Task: estimate the HISS result for oxygen vacancy with 2 incorporated hydrogen atoms near the interface of amorphous HfO₂ on amorphous SiO₂ (at a depth of 1.2 Å in amorphous HfO₂ from interface 1) (remark: one site in one model; shallow levels aren't counted; the passivant doesn't stay bonded at the defect).
Answer: lowest-formation-energy charge state with the Fermi level at the valence band edge of amorphous HfO₂ 4 e and stable charge state with the Fermi level at the conduction band minimum of a-HfO₂ 0.00 e

Task: estimate the TASK result for an O vacancy with added H near the interface of amorphous HfO2 on amorphous Al2O3 (0.9 Å into the amorphous Al2O3 from interface 1) (remark: one site in one model; shallow levels aren't counted; the passivant doesn't stay bonded at the defect; a nearby site is lower; a lower state of another sort isn't counted; includes a wider rearrangement of the stack; its depth differs with its charge).
Answer: lowest-formation-energy charge state with the Fermi level at the valence band edge of amorphous HfO₂ 3 e and stable charge state with the Fermi level at the conduction band minimum of a-HfO₂ -1 e